## SiN on Si-terminated C54-TiSi2(111)
optB88-vdW//rev-vdW-DF2 results
remark: the same calculation in rev-vdW-DF2 missed its lab check
formation energy (against NH3(g), SiH4(g) and H2(g)): -0.34 eV

## adsorbed SiClI3 on the silicon-terminated (210) surface of TiSi (indexed with b < c < a)
r2SCAN+rVV10//rev-vdW-DF2 results
remark: the same calculation in rev-vdW-DF2 missed its lab check on binding energies; an adsorbate has partly split; some starts fell apart, so it may be short-lived
harmonic free energy of adsorption at 10 Pa (200 °C): -0.85 eV
harmonic free energy of adsorption at 10 Pa (300 °C): -0.59 eV
harmonic free energy of adsorption at 10 Pa (400 °C): -0.34 eV